Computed values

## tetragonal La4Ni6Au2SiGe7 in I-42m
TM results
density of states within about 0.4 eV of the Fermi level: 0.565 states/eV per atom

## SrNb2S6 in P-31m
r2SCAN meta-GGA results
volume: 25 Å³ per atom

## orthorhombic VSnO4 in Pmc2_1
r2SCAN meta-GGA results
largest spin moment on one atom: 0.888 μB

## trigonal Ga2B2N3Sb in P3m1
rev-vdW-DF2 results
theoretical band gap: 0.0 eV

## tetragonal tantalum tetrafluoride in I4/mmm
r2SCAN+rVV10 results
volume: 13 Å³ per atom

## hexagonal V5AlC2 in P-6m2
PET-OMAD-S (machine-learned potential) results
formation energy: -0.4 eV per atom

## tetragonal VWMoMn in P4_2/mmc, +0.5% uniaxial strain along [001]
r2SCAN meta-GGA results
lattice constant a: 4.274 Å
lattice constant c: 6.093 Å
density: 11.51 g/cm³
mean distance to the nearest neighbour: 2.624 Å
shortest distance from Mn to its first shell of neighbours: 2.624 Å
longest distance from Mn to its first shell of neighbours: 2.624 Å

## Ba2SrCaS4 in P-1
r2SCAN meta-GGA results
hole mass (harmonic mean over directions): 0.593 m_e
energy relative to the P2/m order: 20.71 meV/atom

## monoclinic Li2CdSiS2Te2 in C2, on the lattice of Li2ZnSiS2Te2
DFT (PBEsol) results
theoretical smallest direct gap: 2.021 eV

## tetragonal FeCo5Au2N2 in I4/mmm
DFT-LDA results
net magnetic moment: 0.9 μB per atom

## orthorhombic CaIrPd in Imma, on the lattice of CaIrNi
BLYP results
density of states within about 0.2 eV of the Fermi level: 0.589 states/eV per atom

## thiospinel nickel cobalt sulfide, -3% biaxial strain in the (001) plane, other dimensions held
DFT (PBEsol) results
density of states within about 0.4 eV of the Fermi level: 0.459 states/eV per atom
energy relative to the unstrained cell: 29.58 meV/atom
mean in-plane stress, positive in tension: -11.95 GPa

## monoclinic Ta5V3N6 in C2/m
r2SCAN+SOC results
volume: 11 Å³ per atom

## trigonal Cu2FeAlO4 in P-31m
r2SCAN meta-GGA results
largest spin moment on one atom: 4.083 μB

## TiVN2 in C2/m
r2SCAN meta-GGA results
shortest distance from Ti to its first shell of neighbours: 2.020 Å
longest distance from Ti to its first shell of neighbours: 2.141 Å

## monoclinic CsRbAg6Te4 in C2/m, +0.8% uniaxial strain along [001]
HSE06 hybrid DFT results
theoretical band gap: 2.7 eV